When the (100) surface of intermetallic Fe2Pd8Al in C2/m (19.8 Å slab) is calculated with DFT (LDA), the calculated band gap E_g is 0.00 eV.

When AlB7N4P4 in Cm is calculated with DFT (LDA), the calculated band gap E_g is 0.00 eV.

When the (110) surface of Ni3AgAl4 in P4/mmm (4.1 Å film) is calculated with DFT (PBEsol), the calculated band gap E_g is 0.00 eV.

We ran HSE12s on a (100) slab of intermetallic CaLa2Pd (film thickness ~11 Å, plane indexed on the ordered lattice, Ba replacing the outermost Ca atoms) and found that its calculated band gap E_g is 0.00 eV.

We ran HISS on the (110) surface of intermetallic NiAl5 in P4/mmm (3.9 Å slab) and found that its calculated band gap E_g is 0.00 eV.

When LaRh6In5 in Cmmm is calculated with DFT (PBEsol), the calculated band gap E_g is 0.00 eV.

We ran DFT (LDA) on CsHgBrI2 in P21/m and found that its calculated band gap E_g is 1.99 eV.

We ran hybrid DFT (HSE06) on the (0001) surface of titanium bismuth nitride (Ti6Bi2N) in P-3m1 (19.2 Å slab) and found that its calculated band gap E_g is 0.00 eV.

We ran hybrid DFT (HSE06) on yttrium aluminum oxide (YAlO3) in Pnma and found that its calculated band gap E_g is 7.44 eV.

We ran HSEsol+SOC on intermetallic Cd3Y3Au2Ag in P-62m and found that its calculated band gap E_g is 0.00 eV.

We ran optB88-vdW on a (10-10) film of TiV2 (about 13 Å thick, with Zn for the outermost V) and found that its calculated band gap E_g is 0.00 eV.

We ran r2SCAN+D3(BJ)-ATM on the (100) surface of Ba4SbTe2Cl in I4/mmm (10.3 Å slab) and found that its calculated band gap E_g is 0.93 eV.

When Ru5Ni2Pt in Cm is calculated with DFT (r2SCAN), the calculated band gap E_g is 0.00 eV.

When the (11-20) surface of Pb3Sn2STe4 in R3m (4.4 Å slab) is calculated with hybrid DFT (HSE06), the calculated band gap E_g is 1.70 eV.

We ran DFT (PBEsol) on the (001) surface of intermetallic Cr2Rh3 in I4/mmm (9.1 Å slab) and found that its calculated band gap E_g is 0.00 eV.

We ran mBEEF on intermetallic Nb3Rh2Cu2Al in Pmm2 and found that its calculated band gap E_g is 0.00 eV.

We ran DFT (r2SCAN) on intermetallic TaNb2Al in P4/mmm and found that its calculated band gap E_g is 0.00 eV.

We ran hybrid DFT (HSE06) on intermetallic Ti6VRh5 in Cmmm and found that its calculated band gap E_g is 0.00 eV.

When the (110) surface of intermetallic AuCu2 in I4/mmm (10.8 Å slab) is calculated with DFT (PBEsol), the calculated band gap E_g is 0.00 eV.

We ran hybrid DFT (HSE06) on the (11-20) surface of YPt2Al in R-3m (8.7 Å film) and found that its calculated band gap E_g is 0.00 eV.

When the (001) surface of potassium aluminum sulfide (KAlS2) in C2/c (10.1 Å slab) is calculated with hybrid DFT (HSE06), the calculated band gap E_g is 4.23 eV.

When potassium osmium fluoride (KOsF6) in R-3m is calculated with hybrid DFT (HSE06), the calculated band gap E_g is 3.50 eV.

When the (001) surface of iron chromium sulfide (FeCr2S4) in C2/m (15.3 Å slab) is calculated with DFT (r2SCAN), the calculated band gap E_g is 0.00 eV.

When a 2D sheet of molybdenum rhenium selenide (MoReSe4) in Pmmn (layer count 1) is calculated with HISS, the calculated band gap E_g is 0.00 eV.